Relaxed structures from a DFT study of one Sr atom on free-standing monolayer GaSe with one Se vacancy in the upper face

They can include metastable forms and reference structures, such as a clean host or a free molecule. Learned potentials proposed many of the starting structures, and made any amorphous part.

A slab (Ga32Se31Sr), relaxed in r2SCAN+rVV10:
64
Lattice="15.0029 0 0 -7.5014 12.9929 0 0 0 19" pbc="T T F"
Sr 1.721 0.695 6.454
Se -1.896 3.307 7.347
Se 1.882 3.475 7.307
Se 5.518 9.683 7.375
Se 3.575 12.98 7.394
Se 3.763 6.515 7.48
Se -3.732 6.58 7.524
Se -0.041 6.583 7.522
Se -5.527 9.901 7.526
Se 7.403 0.027 7.592
Se 5.679 3.233 7.554
Se 9.389 3.272 7.564
Se 7.537 6.577 7.562
Se 1.828 9.794 7.598
Se -1.943 9.898 7.679
Se 7.219 12.855 8.33
Ga -0.015 4.327 8.561
Ga 3.755 4.344 8.608
Ga 11.305 4.386 8.641
Se 3.549 0.281 8.662
Ga 9.331 1.075 8.705
Ga 12.681 1.282 8.736
Ga 7.532 4.395 8.699
Ga 1.884 7.586 8.662
Ga 5.58 7.61 8.669
Ga -1.872 7.657 8.727
Ga 9.426 7.674 8.701
Ga 3.775 10.867 8.658
Ga 7.389 10.377 8.82
Ga -0.012 10.886 8.81
Ga 5.797 1.225 8.963
Ga -3.79 10.806 9.026
Ga 0.081 0.003 10.877
Ga 2.259 0.919 10.951
Ga 0.064 4.259 11.007
Ga 3.835 4.347 11.048
Ga 13.06 1.246 11.145
Ga 7.55 4.366 11.127
Ga 11.344 4.366 11.083
Ga 1.932 7.572 11.082
Ga 5.635 7.622 11.109
Ga 3.857 10.875 11.119
Ga 9.456 1.063 11.155
Ga -1.807 7.578 11.158
Ga 9.437 7.659 11.153
Ga 0.05 10.862 11.242
Ga 7.562 10.636 11.252
Ga 5.846 1.135 11.381
Ga -3.688 10.741 11.448
Se 1.993 3.15 12.064
Se 9.455 3.278 12.223
Se 0.088 6.426 12.203
Se 3.784 6.478 12.242
Se 7.543 6.544 12.233
Se 1.969 9.739 12.243
Se 11.306 0.015 12.343
Se -1.815 3.365 12.325
Se -3.709 6.509 12.265
Se 5.688 3.364 12.367
Se -1.737 9.672 12.449
Se 5.604 9.702 12.385
Se 9.415 9.665 12.546
Se -3.554 12.985 12.463
Se 0.175 12.99 12.479

A slab (Ga32Se31Sr), relaxed in r2SCAN+rVV10:
64
Lattice="15.0029 0 0 -7.5014 12.9929 0 0 0 19" pbc="T T F"
Se 14.847 0.013 6.424
Se 13.047 3.344 6.548
Se 3.609 12.942 6.475
Se 1.822 9.676 6.616
Se 1.836 3.208 6.661
Se 9.312 3.238 6.702
Se 3.711 6.39 6.695
Se -0.011 6.467 6.664
Se 7.48 6.468 6.715
Se 11.222 6.506 6.668
Se -1.839 9.714 6.693
Se 5.614 9.675 6.717
Se 5.59 3.169 6.792
Se -0.094 12.958 6.806
Se -5.567 9.785 6.875
Se -3.83 12.954 6.869
Ga 13.006 1.095 7.542
Ga 1.593 1.014 7.724
Ga 3.717 10.783 7.673
Ga 9.378 1.039 7.782
Ga -0.054 4.289 7.787
Ga 11.212 4.345 7.799
Ga -1.879 7.54 7.822
Ga 1.864 7.538 7.82
Ga 5.558 7.552 7.807
Ga 9.369 7.604 7.811
Ga 3.678 4.25 7.875
Ga 7.459 4.319 7.89
Ga 0.023 10.749 7.868
Ga -3.656 10.756 7.949
Ga 5.54 1.035 8
Sr 7.448 10.996 8.734
Ga 13.261 1.24 9.963
Ga 0.771 1.122 10.062
Ga 3.762 10.801 10.104
Ga 9.441 1.096 10.216
Ga -0.027 4.299 10.228
Ga 11.193 4.368 10.229
Ga 5.603 7.446 10.244
Ga 9.359 7.525 10.242
Ga 3.663 4.172 10.301
Ga 7.459 4.305 10.325
Ga -1.814 7.468 10.257
Ga 1.909 7.529 10.26
Ga 0.124 10.734 10.302
Ga 5.663 1.021 10.435
Ga -3.381 10.635 10.385
Se 5.757 9.811 11.088
Ga -5.517 12.394 11.191
Se 11.483 0.003 11.267
Se 13.05 3.263 11.345
Se -5.565 9.895 11.324
Se 1.725 3.012 11.373
Se 9.373 3.223 11.429
Se 0.05 6.409 11.425
Se 3.721 6.381 11.448
Se -3.764 6.518 11.444
Se 2.018 9.704 11.433
Se 0.163 12.936 11.44
Se 5.587 3.216 11.522
Se 7.499 6.497 11.485
Se -1.619 9.52 11.554
Se -3.254 12.622 11.931
Ga 6.242 12.038 12.576

A slab (Ga32Se31Sr), relaxed in r2SCAN+rVV10:
64
Lattice="15.0029 0 0 -7.5014 12.9929 0 0 0 19" pbc="T T F"
Se -7.314 12.984 6.337
Se -3.572 12.958 6.418
Se 1.925 3.389 6.5
Se -1.835 3.228 6.649
Se -5.597 9.706 6.621
Se 5.681 3.288 6.666
Se 0.001 6.501 6.687
Se 7.508 6.53 6.734
Se 3.789 6.584 6.689
Se -1.853 9.723 6.665
Se 5.575 9.81 6.694
Se 7.589 0.015 6.754
Se 11.317 0.026 6.814
Se 9.41 3.229 6.78
Se 11.264 6.444 6.765
Se 1.886 9.775 6.764
Ga 2.077 1.143 7.531
Ga 13.396 1.017 7.716
Ga -3.736 10.874 7.726
Ga 7.548 10.921 7.683
Ga 5.629 1.088 7.77
Ga 0.041 4.303 7.798
Ga 3.775 4.382 7.766
Ga 11.332 4.262 7.893
Ga 7.527 4.356 7.877
Ga -1.859 7.58 7.859
Ga 1.868 7.577 7.852
Ga 9.399 7.601 7.867
Ga 5.644 7.671 7.859
Ga -0.022 10.827 7.876
Ga 9.434 1.082 7.973
Ga 3.743 10.866 7.96
Ga 14.398 0.774 9.891
Ga 1.792 1.281 9.944
Ga 7.252 11.188 10.111
Ga 5.473 1.103 10.199
Ga 0.015 4.25 10.249
Ga 3.797 4.412 10.199
Ga -3.863 10.906 10.163
Ga 11.315 4.17 10.333
Ga 7.516 4.361 10.307
Ga 1.796 7.524 10.277
Ga -1.921 7.569 10.285
Ga 5.621 7.635 10.3
Ga 9.335 7.644 10.297
Ga -0.124 10.815 10.302
Ga 9.268 1.071 10.405
Ga 3.573 10.844 10.406
Se 3.517 0.083 11.28
Se 13.28 2.817 11.303
Se 1.969 3.302 11.344
Se 9.186 9.946 11.283
Se 7.29 0.013 11.422
Se 5.611 3.268 11.386
Se -0.073 6.413 11.432
Se 11.234 6.44 11.424
Se 3.747 6.549 11.427
Se -2.042 9.763 11.405
Se 9.37 3.259 11.515
Se 7.481 6.546 11.471
Se 1.712 9.644 11.468
Se 5.583 9.867 11.48
Se 3.293 12.807 11.8
Sr 6.012 12.869 12.663

A slab (Ga32Se31Sr), relaxed in r2SCAN+rVV10:
64
Lattice="15.0029 0 0 -7.5014 12.9929 0 0 0 19" pbc="T T F"
Se 14.962 0.058 6.036
Se -1.9 3.392 6.145
Se 1.834 3.395 6.159
Se -0.022 6.64 6.249
Se 3.685 0.043 6.323
Se 11.244 0.031 6.326
Se 7.465 0.082 6.348
Se 5.585 3.282 6.308
Se 9.337 3.277 6.287
Se 7.433 6.527 6.33
Se -3.792 6.579 6.297
Se 3.738 6.595 6.34
Se 1.867 9.845 6.314
Se -1.924 9.852 6.275
Se 9.271 9.854 6.266
Se 5.663 9.825 6.351
Ga 1.717 1.191 7.273
Ga 13.202 1.189 7.27
Ga -0.036 4.451 7.347
Ga 9.31 7.709 7.344
Ga 3.688 4.389 7.408
Ga 11.237 4.373 7.37
Ga -1.904 7.691 7.403
Ga -3.861 10.839 7.433
Ga 5.541 1.12 7.473
Ga 9.391 1.117 7.467
Ga 7.467 4.352 7.457
Ga 1.848 7.685 7.457
Ga 5.605 7.699 7.501
Ga 3.791 10.847 7.494
Ga -0.033 10.893 7.453
Ga 7.477 11.069 7.737
Ga 1.347 1.245 9.689
Ga 13.559 1.251 9.69
Ga 3.665 4.34 9.83
Ga 11.251 4.254 9.795
Ga -0.035 4.498 9.795
Ga 9.298 7.623 9.76
Ga -1.857 7.738 9.836
Ga 5.479 1.102 9.906
Ga 9.456 1.086 9.904
Ga 7.47 4.261 9.891
Ga 5.551 7.642 9.944
Ga 1.855 7.689 9.892
Ga -3.826 10.837 9.88
Ga 3.802 10.817 9.935
Ga -0.024 10.903 9.875
Se 3.341 0.058 10.9
Se 11.58 0.08 10.913
Se 11.238 6.491 10.861
Sr 7.422 11.567 10.948
Se 7.465 0.067 11.035
Se -1.842 3.321 10.966
Se 1.761 3.311 10.961
Se 3.674 6.47 11.02
Se 7.498 6.472 11.016
Se -0.045 6.619 11.027
Se 5.535 3.265 11.051
Se 9.396 3.251 11.059
Se -1.902 9.864 11.054
Se 1.824 9.858 11.057
Se -5.463 9.546 11.259
Se 5.341 9.574 11.351
Ga 9.616 7.375 12.964

A slab (Ga32Se31Sr), relaxed in r2SCAN+rVV10:
64
Lattice="15.0029 0 0 -7.5014 12.9929 0 0 0 19" pbc="T T F"
Se -7.492 12.987 6.256
Se -1.866 3.235 6.485
Se 1.89 3.226 6.487
Se 5.631 3.188 6.53
Se 9.385 3.181 6.514
Se 3.72 6.401 6.473
Se 7.512 6.41 6.457
Se 11.292 6.421 6.463
Se 0.012 6.482 6.487
Se 5.596 9.65 6.535
Se -5.581 9.673 6.54
Se -1.821 9.703 6.462
Se 1.852 9.703 6.471
Se -3.737 12.948 6.496
Se 3.775 12.947 6.497
Se 0.017 12.952 6.577
Ga 1.778 1.002 7.494
Ga 13.25 1.017 7.519
Ga 0.014 4.32 7.619
Ga 11.265 4.286 7.635
Ga 1.894 7.549 7.642
Ga 5.606 7.499 7.576
Ga 9.408 7.52 7.573
Ga -1.874 7.551 7.634
Ga -3.715 10.74 7.592
Ga 3.747 10.743 7.594
Ga 5.609 1.03 7.688
Ga 9.434 1.026 7.68
Ga 3.747 4.274 7.664
Ga 7.514 4.281 7.66
Ga 0.013 10.758 7.679
Sr 7.494 10.916 8.484
Ga 1.624 1.017 9.986
Ga 13.551 0.983 9.978
Ga 0.026 4.362 10.043
Ga 5.641 7.407 10.006
Ga 9.362 7.432 10.005
Ga -3.665 10.84 10.023
Ga 3.72 10.813 10.031
Ga 5.579 1.043 10.121
Ga 9.444 1.058 10.118
Ga 3.744 4.262 10.096
Ga 7.507 4.252 10.101
Ga 11.244 4.289 10.059
Ga -1.884 7.57 10.076
Ga 1.902 7.571 10.083
Ga 0.017 10.773 10.113
Se 5.721 9.719 10.895
Se 9.298 9.766 10.857
Se -1.829 3.188 11.122
Se 1.819 3.151 11.205
Se 0.009 6.498 11.235
Se 11.259 6.453 11.244
Se -3.926 12.972 11.202
Se 3.994 12.981 11.169
Se 5.616 3.197 11.283
Se 9.405 3.204 11.282
Se 3.747 6.437 11.257
Se 7.509 6.423 11.257
Se -1.876 9.723 11.279
Se 1.91 9.727 11.283
Se 0.019 12.953 11.255
Ga 7.524 11.053 12.203
Ga 14.027 0.613 12.744

A slab (Ga32Se31Sr), relaxed in r2SCAN+rVV10:
64
Lattice="15.0029 0 0 -7.5014 12.9929 0 0 0 19" pbc="T T F"
Sr 1.98 1.094 6.125
Se -1.919 3.334 7.802
Se 3.642 12.931 7.825
Se -0.051 0.103 7.918
Se 5.625 3.235 8.007
Se 9.346 3.249 7.965
Se 0.018 6.47 7.984
Se 7.513 6.528 8.033
Se 11.224 6.524 8.006
Se -1.889 9.703 8.018
Se 1.884 9.706 7.997
Se -0.062 12.954 7.988
Se 1.913 3.262 8.095
Se 3.804 6.511 8.054
Se 5.683 9.81 8.095
Se -3.756 12.928 8.138
Se 9.339 9.774 8.161
Ga 12.892 1.196 9.04
Ga 9.356 1.051 9.085
Ga -0.111 4.319 9.137
Ga 11.243 4.333 9.104
Ga 5.663 1.099 9.216
Ga 3.834 4.373 9.237
Ga 7.514 4.357 9.164
Ga -1.866 7.532 9.173
Ga 1.88 7.558 9.181
Ga 5.671 7.638 9.233
Ga 0.005 10.776 9.165
Ga 3.736 10.853 9.176
Ga 9.379 7.561 9.274
Ga -3.726 10.689 9.329
Ga 7.503 10.95 9.359
Ga 1.806 1.043 9.45
Ga 13.075 0.761 11.445
Ga 9.336 1.049 11.52
Ga 11.316 4.212 11.543
Ga 5.595 1.031 11.646
Ga 0.003 4.144 11.571
Ga 7.49 4.355 11.599
Ga -1.826 7.466 11.609
Ga 1.897 7.504 11.608
Ga 0.027 10.746 11.597
Ga 3.76 10.821 11.622
Ga 7.237 11.916 11.609
Ga 3.73 4.245 11.671
Ga 9.435 7.611 11.71
Ga 5.717 7.711 11.665
Ga -3.722 10.683 11.775
Ga 1.687 0.548 11.909
Se 13.157 2.983 12.632
Se 1.84 3.02 12.699
Se 9.372 3.215 12.669
Se 0.045 6.327 12.715
Se 11.321 6.353 12.736
Se 3.8 6.484 12.744
Se 1.902 9.671 12.747
Se 5.763 9.969 12.695
Se -0.002 12.94 12.706
Se 3.63 12.989 12.739
Se 5.645 3.211 12.771
Se 7.52 6.493 12.794
Se -1.765 9.609 12.792
Se -5.592 9.704 12.832
Se -3.651 12.876 12.875
